Calculated properties

HF-induced Si–Si bond scission in the silicon model cluster Si(SiH₃)(OH)₂–SiH₃ in the aqueous phase, microsolvated by 6 extra waters, 1 mol/L etchant, associative route, not the most favorable path found; LC-ωPBE-D3(BJ)/SMD//B3LYP-D4 (remark: this method missed its lab check); Gibbs energy barrier at 25 °C (largest rise from the reactants or any minimum reached first) 89.6 kJ/mol
the aqueous cleavage of the Si-H bond of SiH2(SiH3)-H (a cluster model of silicon) by F⁻ with NH4⁺, 3 further explicit waters, etchant at 1 mol/L, its parts already together, associative path; r2SCAN-D4/SMD//B3LYP-D4 (remark: this method missed its lab check); Gibbs energy barrier at 25 °C (largest rise from the reactants or any minimum reached first) 79.4 kJ/mol; log10 of the Eyring rate per bond in s⁻¹ (25 °C, 1 mol/L of preassociated etchant) -1.1
oxidation of the Si–Si bond in the silicon cluster model SiH₂(OH)-SiH₃ by ClO⁻ in aqueous solution, oxidation by a one-step mechanism, 1 mol dm⁻³ etchant, 3 explicit water molecules added; ωB97M-V/C-PCM//B3LYP-D4 (remark: this method missed its lab check; only the oxidant's O transfer was searched, and its Cl transfer may be much faster); Gibbs energy barrier at 25 °C (largest rise from the reactants or any minimum reached first) 35.4 kJ/mol; log10 of the Eyring rate per bond in s⁻¹ (25 °C, 1 mol/L of etchant) 6.6
wet-etch cleavage of the Si-C bond of SiF₃-C₂H₅ by F⁻ in water (cluster stand-in for an as-deposited or plasma-exposed low-k film), microsolvated by 3 extra waters, 1 mol/L etchant, associative route, not the most favorable path found; ωB97M-V/SMD//B3LYP-D4 (remark: this method missed its lab check); Gibbs energy barrier at 25 °C (largest rise from the reactants or any minimum reached first) 142.4 kJ/mol
Si–N bond cleavage in the silicon nitride cluster model Si(NH₂)₂(OH)-N(SiH₃)₂ by HF with HCl in aqueous solution, associative alternative to the most favorable pathway found, 1 M etchant as a preformed complex, 3 added explicit waters; ωB97M-V/SMD//B3LYP-D4 (remark: this method missed its lab check; ωB97M-V's Si-N barriers are far below those from measured etch rates); Gibbs energy barrier at 25 °C (largest rise from the reactants or any minimum reached first) 59.1 kJ/mol
the aqueous cleavage of the Si-H bond of SiH-H on an edge of a ten-atom cage cut from silicon and capped with H, as on a (100) face (a cluster model of silicon) by HF2⁻ with NH4⁺, 3 further explicit waters, etchant at 1 mol/L, its parts already together, associative path; LC-ωPBE-D3(BJ)/SMD//B3LYP-D4 (remark: this method missed its lab check); Gibbs energy barrier at 25 °C (largest rise from the reactants or any minimum reached first) 88.6 kJ/mol; log10 of the Eyring rate per bond in s⁻¹ (25 °C, 1 mol/L of preassociated etchant) -2.7
Si–C bond breaking by OH⁻ ions in aqueous solution for SiF₃–CH₂NH₂, a cluster model of an unexposed or plasma-treated low-k dielectric film, microsolvated by 3 extra waters, 1 mol/L etchant, associative route, not the most favorable path found; DLPNO-CCSD(T)/CBS//B3LYP-D4 plus ωB97M-V/SMD solvation (remark: this method missed its lab check); Gibbs energy barrier at 25 °C (largest rise from the reactants or any minimum reached first) 129.8 kJ/mol
Si-H oxidation of SiH₂(OH)-H by CH3COOOH(aq), 1 M etchant, +3 explicit H2O, multi-step oxidation; ωB97M-V/SMD//B3LYP-D4 (remark: this method missed its lab check); Gibbs energy barrier at 25 °C (largest rise from the reactants or any minimum reached first) 98.2 kJ/mol; log10 of the Eyring rate per bond in s⁻¹ (25 °C, 1 mol/L of etchant) -4.4; log10 of the second-order Eyring rate constant per bond in L mol⁻¹ s⁻¹ (25 °C, dilute limit) -4.4